Compound & Space group & Method & Result \\
\hline
monoclinic MgZnS$_{2}$O$_{8}$ & P2$_{1}$/c & r2SCAN shifted to the HSE06 gap & n$_{∞}$ 1.63; high-frequency dielectric constant 2.66; real refractive index (589 nm) 1.64; Δn (long-wavelength limit) 0.017; double refraction for 589 nm light 0.018; constringence 82 \\
triclinic V$_{2}$TiMnO$_{6}$ & P1 & r2SCAN+U & effective mass of electrons at an angle of 18° to [10$\bar{1}$] 3.6 mₑ; effective mass of electrons at an angle of 14° to [111] 6.6 mₑ; electron effective mass at 24° from the normal to the ac plane 13 mₑ \\